crystal; space group; system; method; remark; result
hydroxylated α-cristobalite SiO2(101) (single silanols, 4.9 OH/nm²); -; "surface O atom (bonded to Si, and to Hf of the adsorbate; 0.3 Å below the adsorbate-free surface's top heavy atom) beside the adsorbed product of the step O-HfCl3* + O → O-HfOCl2* + Cl (earlier: HfCl4 binds at O-H and loses Cl as HCl), surface coverage 0.61 nm⁻²"; r²SCAN on r²SCAN+rVV10 geometries; the product may have lower forms; "Bader charge of O (ground state) -1.43 e; Bader charge of O (with the core hole, counting its charge) -0.82 e"
polar orthorhombic (Pca21) HfO2 with Gd on 12.5% of the cation sites, Ge on 6.25% of the cation sites and compensating vacancies on 3.12% of the O sites; -; stress-free, one quasi-random Hf26Gd4Ge2O62 cell, lowest unconstrained path found for polarization reversal in 32 formula units; r²SCAN+rVV10; not checked against measurements; switching barrier 115.6 meV per formula unit
H2Se adsorbed on bare Ge(100), with buckled dimers (p(2×2)); -; coverage 0.78 per nm², intact; HSE06-D3//r²SCAN+rVV10; "the same calculation in r2SCAN+rVV10 missed its lab check; at best metastable, as a reacted form is lower in r2SCAN+rVV10"; adsorption energy (negative if bound) -0.96 eV
NNb2; P-31m, #162; Ni diffusing by the vacancy mechanism, Nb-site species + V_Nb pair, chemical-potential range cut off by elemental precipitation or spontaneous vacancies, stability against other compounds not imposed; optB86b-vdW on r²SCAN geometries; "the same calculation in r2SCAN missed its lab check; diffusion in real samples may be far faster"; "activation energy of diffusion with equilibrium vacancies (Nb-rich) 5.58 eV; activation energy of diffusion with equilibrium vacancies (N-rich) 4.01 eV"